AM05 run on InAg2Pt (I-4m2, #119) finished: V/N = 17.2 Å³ per atom
optB88-vdW run on Sn6STe5 (P-3m1), at 1 GPa finished: V/N = 30.8 Å³ per atom